DFT results

According to ωB97M-V/SMD//B3LYP-D4, Si–Ge bond cleavage in SiF3-Ge(GeH3)3 (a cluster model of SiGe) by OH⁻ in aqueous solution (with 3 extra explicit water molecules and 1 M etchant, via an associative route) (remark: this method missed its lab check) has an electronic energy of the first intermediate (adduct) relative to the separated reactants of -149.2 kJ/mol, a TS2 electronic energy (Si-Ge bond breaks, vs. free reactants) of -115.6 kJ/mol, an E_elec rel. to isolated reactants (2nd intermediate, bond broken, new group on centre) of -124.3 kJ/mol, an electronic energy of TS3 (Si–O bond formation) relative to separated reactants of -117.7 kJ/mol, an electronic reaction energy from the separated reactants to the third intermediate, bond broken, new group on the center of -140.2 kJ/mol and an electronic energy of the 4th TS (H is transferred) minus the sum of the electronic energies of the isolated reactants of -129.4 kJ/mol.